Computed values

| Formula | Space group | System | expt. | Method | Remark | Result |
|---|---|---|---|---|---|---|
| AgInSe<sub>2</sub> | R-3m, rhombohedral | - | - | r²SCAN | doubtful: the average over energy may be far from the value at the Fermi level itself, and can even change the other way | density of states within about 0.4 eV of the Fermi level 0.268 states/eV per atom |
| H<sub>3</sub>OBr | R3m, rhombohedral | - | a = 5.058 Å (single crystal, 91 K, hexagonal axes, X-ray diffraction), density 2.497 g/cm³ (single crystal, 91 K, X-ray density, X-ray diffraction) | HSE06+D3 | - | lattice constant a 5.045 Å; lattice constant c 9.297 Å; density 2.405 g/cm³; mean distance to the nearest neighbour 1.224 Å; mean spacing of the layers 3.099 Å |
| CuTi<sub>2</sub>O<sub>5</sub> | C2/c, monoclinic | neutral missing O atom (3-fold site), 32-atom supercell, elemental reference states | - | PBEsol | doubtful | formation energy 2.87 eV |
| La<sub>2</sub>PbI<sub>2</sub> | R-3m, rhombohedral | sheet, 1-layer | - | HSE06+D3 | - | ionization energy 4.61 eV |
| B<sub>4</sub>CO<sub>4</sub> | I-4, tetragonal | - | - | GW (G0W0 from r²SCAN) | - | computed smallest direct gap 8.011 eV |
| BaSrCoWO<sub>6</sub> | F-43m, cubic | neutral missing Ba atom, 40-atom supercell | - | r²SCAN | not the ground state | mean outward shift of the defect site's first shell of neighbours 0.030 Å; largest shift of a host atom 0.088 Å |
| IrCo<sub>6</sub>Ni<sub>5</sub> | Cmmm, orthorhombic | Ru at the Co position (next to 4 Co, 2 Ir and 6 Ni), 1-in-18 replacement | - | r²SCAN | - | density of states within about 0.4 eV of the Fermi level 0.860 states/eV per atom; spin polarisation near the Fermi level -57.44 %; net spin moment of the cell 46.91 μB; largest spin moment on one atom 2.055 μB |
| ScIn<sub>2</sub>S<sub>4</sub> | Imma, orthorhombic | neutral missing Sc atom, 28-atom supercell | - | r²SCAN+SOC | - | density of states within about 0.4 eV of the Fermi level 0.190 states/eV per atom |
| Pd<sub>3</sub>PtSe<sub>8</sub> | R-3, rhombohedral | - | - | PBEsol | - | density of states within about 0.4 eV of the Fermi level 0.568 states/eV per atom; shear modulus (Hill average) 25.92 GPa; Young's modulus (Hill average) 71.29 GPa; energy of mixing from PdSe2 and PtSe2 in the Pbca structure 0.082 meV/atom; Poisson's ratio (Hill average) 0.375; longitudinal speed of sound in a polycrystal 3.969 km/s |
| ZrCu<sub>9</sub>Zn<sub>2</sub> | C2/m, monoclinic | - | - | PBEsol | - | density of states within about 0.4 eV of the Fermi level 0.483 states/eV per atom |
| ZrRu<sub>2</sub>Si<sub>2</sub>(100) | I4/mmm, tetragonal | 6.1 Å thick | - | vdW-DF2 | doubtful: it includes the strain energy of another functional's geometry | surface energy 1.80 J/m2 |
| TaNbIn | I4mm, tetragonal | Sn at the In position, 1-in-9 replacement | - | HSE06 | - | substitution energy -0.62 eV |
| AgInSbS4 | Imma | - | - | PBEsol | - | formation energy -0.34 eV/atom |
| Ta<sub>3</sub>NbCo<sub>12</sub> | P-6m2, hexagonal | neutral missing Ta atom (site 1 of 2), 48-atom supercell, elemental reference states | - | PBEsol | doubtful: the cells may be in different spin or electronic states, so their differences needn't come from the stated change | formation energy 5.28 eV |
| Pt<sub>11</sub>In<sub>5</sub> | P2/m, monoclinic | neutral missing Pt atom (site 1 of 7), 32-atom cell, Pt-rich growth conditions | - | r²SCAN+SOC | doubtful: it includes the strain energy of another functional's geometry | formation energy 1.24 eV |
| Sc5C | R-3m | (11-20) surface, 6.5 Å film | - | r²SCAN | - | mean distance to the nearest neighbour 2.609 Å; distance between the film's outermost nuclei 4.887 Å; shortest distance between two atoms 2.130 Å |